When TlBa₂LaSe₄ in P2/m is calculated with r2SCAN+rVV10, the electron effective mass along the b axis is 0.36 m₀, the me* along [101] is 0.37 m₀ and the me* along [10−1] is 4.3 m₀.
When HfVCl₆ in P-31c is calculated with r2SCAN+U+rVV10, the mean Bader atomic volume of hafnium is 11.4 Å^3, the mean Bader atomic volume of vanadium is 11.1 Å^3 and the mean Bader atomic volume of chlorine is 28.9 Å^3.
We ran r2SCAN+rVV10 on Cs₂Hg₂GeBr₄ in I4/mmm and found that its electric field gradient (EFG) Vzz at cesium nuclei is 3.44 ×10²¹ V/m², its (Vxx − Vyy)/Vzz at the Cs site is 0.00, its Cs NQCC (absolute value) is 0.285 MHz, its highest nuclear quadrupole resonance frequency of cesium is 0.061 MHz, its electric field gradient (EFG) Vzz at germanium nuclei is -10.8 ×10²¹ V/m² and its (Vxx − Vyy)/Vzz at the Ge site is 0.00.
We ran r2SCAN on NiPd₃Se₆ in R3 and found that its (ρλ)_max (worst transport axis) is 28.3 ×10⁻¹⁶ Ω m².
We ran r2SCAN on Sc₂FeGeC in P4/mmm and found that its formation energy per atom is -0.60 eV atom⁻¹.
When Sr2GaBiAs in P21/m is calculated with r2SCAN+rVV10, the Bi NQCC (absolute value) is 390 MHz, the highest nuclear quadrupole resonance frequency of bismuth is 61.5 MHz, the electric field gradient (EFG) Vzz at arsenic nuclei is 14.2 ×10²¹ V/m², the (Vxx − Vyy)/Vzz at the As site is 0.55, the As NQCC (absolute value) is 107 MHz and the highest nuclear quadrupole resonance frequency of arsenic is 56.2 MHz.
When MnGe₃Cl₈ in P1 is calculated with r2SCAN+U+rVV10, the maximum integrated spin magnetization within an atomic sphere is 4.46 Bohr magnetons.
When Co₆Ge₂P in P-62m is calculated with r2SCAN, the formation energy per atom is -0.12 eV atom⁻¹.
We ran r2SCAN on V₂Ir₃Zn in P4/mmm and found that its absolute local spin moment on V including SOC is 0.81 Bohr magnetons.
When CsRbSiTeS₂ in C2/m is calculated with r2SCAN+rVV10, the mean atomic volume is 34.3 Å3/atom.
We ran r2SCAN on Sm₄Pd₄Si₃ in C2/c and found that its mean net atomic charge of Sm from Bader analysis is 1.50 e, its mean net atomic charge of Pd from Bader analysis is -1.09 e and its mean net atomic charge of Si from Bader analysis is -0.54 e.
When InZrCl₅ in C2/c is calculated with r2SCAN+rVV10, the In 5s electron count per atom (filled states) is 2.0, the centre of gravity of the occupied In 5s states with respect to the top of the valence band is -1.63 eV, the In 5p electron count per atom (filled states) is 0.7, the Zr 4d electron count per atom (filled states) is 2.4, the Cl 3p electron count per atom (filled states) is 5.4 and the centre of gravity of the occupied Cl 3p states with respect to the top of the valence band is -2.56 eV.
We ran r2SCAN on ScHf₄P₅ in R-3m and found that its Im ε_inter at ħω = 0.5 eV is 95, its Im ε_inter at ħω = 0.75 eV is 32, its Im ε_inter at ħω = 1 eV is 16, its Im ε_inter at ħω = 1.25 eV is 10, its Im ε_inter at ħω = 1.5 eV is 7.5 and its Im ε_inter at ħω = 2 eV is 7.8.
When C18H12CuN6S4 in P-1 is calculated with r2SCAN+rVV10, the depth of the opposite-spin VBM below the overall VBM is 0.24 eV and the onset of opposite-spin states above the bottom of the conduction band is 0.62 eV.
We ran r2SCAN on MgCd3O4 in P-43m and found that its C11 is 125 GPa, its C12 is 105 GPa and its C44 is 37.5 GPa.
We ran r2SCAN+rVV10 shifted to the HSE06 gap on C9H12N2O3 in P-1 and found that its n(589 nm) at 34° from c is 1.57, its refractive index n at 48° from [010] (λ = 589 nm) is 1.81 and its refractive index n at 44° from [010] (λ = 589 nm) is 1.85.
We ran r2SCAN on Ba₂InSi in Amm2 and found that its optical absorption per unit volume of a small spherical particle in water between 400 and 700 nm is 16 μm²/μm³ and its optical absorption per unit volume of a small spherical particle in water between 700 and 1350 nm is 6.4 μm²/μm³.
When Gd2Ag2SeS3 in Cm is calculated with HSE06, the theoretical minimum direct energy gap is 2.03 eV.
When MoNCl3 in P-1 is calculated with r2SCAN+SOC, the valence-band spin splitting Δv is 0.00 meV, the valence-band linear Rashba/Dresselhaus spin-splitting coefficient is 0.00 eV Å, the spin splitting of the conduction band is 0.00 meV and the spin-splitting parameter α of the conduction band is 0.00 eV Å.
We ran r2SCAN+rVV10 on Na2Li2SrBi2 in R-3m and found that its density of states effective mass for electrons is 0.098 m₀, its Nc at 300 K is 7.7e+17 cm^-3, its energy separation to the next conduction band is 1.66 eV, its effective mass of holes is 0.45 m₀, its density of states effective mass of holes is 1.4 m₀ and its effective density of states for holes at T = 300 K is 4.3e+19 cm^-3.
When Ca2FeO4 in I4/mmm is calculated with r2SCAN+U, the theoretical band gap is 0.00 eV.
When C5H12N2S in C2/c is calculated with HSE06, the theoretical band gap is 4.23 eV.
We ran r2SCAN on YbCl₂ (ytterbium(II) chloride) in Pbca and found that its distance to the convex hull is 0.0 meV atom⁻¹, its cohesive energy is 4.16 eV atom⁻¹, its density is 5.44 g/cm3 and its energy of formation including the spin-orbit interaction is -2.577 eV atom⁻¹. Experimentally, it has a density of 5.27 g/cm³ and a formation enthalpy of -799.1 kJ/mol (orthorhombic, 298 K).
When Cs₃Tb₂US₆ in C2/m is calculated with HSE06 (remark: 4f levels left out), the theoretical minimum direct energy gap is 0.80 eV.